Simulation summary

rock-salt AlN co-doped with 16.7 at.% Be and 16.7 at.% Ti (cation basis), relaxed lattice parameters and positions (zero stress), one Al32Be8Ti8N48 SQS, no configurational averaging
functional: r²SCAN+rVV10
remark: this method missed its lab check
energy relative to the wurtzite phase: 222.8 meV per formula unit

gas-phase ion-pair formation e⁻ + Co(EtCp)(OH) → Co(EtCp)⁺ + OH⁻ + e⁻
functional: PBE0-D3(BJ)//ωB97X-D3(BJ)
remark: not checked against measurements
thermochemical threshold energy at 0 K: 9.03 eV